Computed values

Within r²SCAN with spin–orbit coupling, hole transport in CsCu$_2$Cl$_3$ in Cmcm, #63 (remark: The holes are so heavy that they may hop rather than move in bands, which the calculation assumes) is found to have a peak thermoelectric power factor per relaxation time at 300 K of 2.8 ×10¹⁰ W/(m K² s), a peak thermoelectric power factor per relaxation time at 600 K of 4.3 ×10¹⁰ W/(m K² s) and a peak thermoelectric power factor per relaxation time at 900 K of 4.9 ×10¹⁰ W/(m K² s).
Electrons in NdPt3B in P4mm was studied in HSE, where its peak thermoelectric power factor per relaxation time at 300 K equals 0.12 ×10¹⁰ W/(m K² s), its peak thermoelectric power factor per relaxation time at 600 K equals 0.28 ×10¹⁰ W/(m K² s) and its peak thermoelectric power factor per relaxation time at 900 K equals 0.46 ×10¹⁰ W/(m K² s).
Within r²SCAN with spin–orbit coupling, hole transport in AlScSr2Se5 in Cmc2_1 is found to have a peak thermoelectric power factor per relaxation time at 300 K of 4.8 ×10¹⁰ W/(m K² s), a peak thermoelectric power factor per relaxation time at 600 K of 11 ×10¹⁰ W/(m K² s) and a peak thermoelectric power factor per relaxation time at 900 K of 17 ×10¹⁰ W/(m K² s).
Electrons as charge carriers in Cd$_3$O$_2$S in Cc, #9 was studied in r²SCAN with spin–orbit coupling (remark: The undoped crystal's own electrons and holes change the coefficient by 10 μV/K or more up to 10¹⁸ per cm³ at 600 K and up to 10¹⁸ at 900 K, and the second set's often at heavier doping and lower temperature too. Those values hang on the gap, and on giving electrons and holes the same relaxation time. r2SCAN usually makes a gap too narrow. HSE06 gives these bands a gap of 1.14 eV), where its peak thermoelectric power factor per relaxation time at 300 K equals 1.1 ×10¹⁰ W/(m K² s), its peak thermoelectric power factor per relaxation time at 600 K equals 3.2 ×10¹⁰ W/(m K² s) and its peak thermoelectric power factor per relaxation time at 900 K equals 6.1 ×10¹⁰ W/(m K² s).
Within r²SCAN with spin–orbit coupling, electrons in Na4OBr2 in I4/mmm is found to have a peak thermoelectric power factor per relaxation time at 300 K of 2.4 ×10¹⁰ W/(m K² s), a peak thermoelectric power factor per relaxation time at 600 K of 6.7 ×10¹⁰ W/(m K² s) and a peak thermoelectric power factor per relaxation time at 900 K of 12 ×10¹⁰ W/(m K² s).
Within HSE06 with spin–orbit coupling, holes in Cu2ZnSnSeS3 in P1 is found to have a peak thermoelectric power factor per relaxation time at 300 K of 15 ×10¹⁰ W/(m K² s), a peak thermoelectric power factor per relaxation time at 600 K of 45 ×10¹⁰ W/(m K² s) and a peak thermoelectric power factor per relaxation time at 900 K of 75 ×10¹⁰ W/(m K² s).
Electrons as charge carriers in YAgP$_2$S$_6$ in P$\bar{3}$1c, #163 was studied in HSE06 with spin–orbit coupling, where its peak thermoelectric power factor per relaxation time at 300 K equals 19 ×10¹⁰ W/(m K² s), its peak thermoelectric power factor per relaxation time at 600 K equals 34 ×10¹⁰ W/(m K² s) and its peak thermoelectric power factor per relaxation time at 900 K equals 44 ×10¹⁰ W/(m K² s).
Within r²SCAN with spin–orbit coupling, holes in Rb3Au3Sb2 in R-3m (remark: The undoped crystal's own electrons and holes change the coefficient by 10 μV/K or more up to 10¹⁸ per cm³ at 900 K, and the second set's often at heavier doping and lower temperature too. Those values hang on the gap, and on giving electrons and holes the same relaxation time. r2SCAN usually makes a gap too narrow. HSE06 gives these bands a gap of 1.46 eV) is found to have a peak thermoelectric power factor per relaxation time at 300 K of 23 ×10¹⁰ W/(m K² s), a peak thermoelectric power factor per relaxation time at 600 K of 37 ×10¹⁰ W/(m K² s) and a peak thermoelectric power factor per relaxation time at 900 K of 47 ×10¹⁰ W/(m K² s).
Electrons as charge carriers in Ba$_3$YIrO$_6$ in R$\bar{3}$c, #167 was studied in r²SCAN with spin–orbit coupling, where its peak thermoelectric power factor per relaxation time at 300 K equals 14 ×10¹⁰ W/(m K² s), its peak thermoelectric power factor per relaxation time at 600 K equals 35 ×10¹⁰ W/(m K² s) and its peak thermoelectric power factor per relaxation time at 900 K equals 44 ×10¹⁰ W/(m K² s).
Holes in Sc2(SeO3)2(SeO4) in P21/c was studied in r²SCAN with spin–orbit coupling (remark: The holes are so heavy that they may hop rather than move in bands, which the calculation assumes), where its peak thermoelectric power factor per relaxation time at 300 K equals 6.2 ×10¹⁰ W/(m K² s), its peak thermoelectric power factor per relaxation time at 600 K equals 5.7 ×10¹⁰ W/(m K² s) and its peak thermoelectric power factor per relaxation time at 900 K equals 5.3 ×10¹⁰ W/(m K² s).
Within HSE06 with spin–orbit coupling, hole transport in RbLiCrO$_4$ in P31c, #159 is found to have a peak thermoelectric power factor per relaxation time at 300 K of 19 ×10¹⁰ W/(m K² s), a peak thermoelectric power factor per relaxation time at 600 K of 26 ×10¹⁰ W/(m K² s) and a peak thermoelectric power factor per relaxation time at 900 K of 24 ×10¹⁰ W/(m K² s).
Within r²SCAN with spin–orbit coupling, hole transport in Ca$_6$ZrS$_8$ in Fm$\bar{3}$m, #225 is found to have a peak thermoelectric power factor per relaxation time at 300 K of 10 ×10¹⁰ W/(m K² s), a peak thermoelectric power factor per relaxation time at 600 K of 27 ×10¹⁰ W/(m K² s) and a peak thermoelectric power factor per relaxation time at 900 K of 38 ×10¹⁰ W/(m K² s).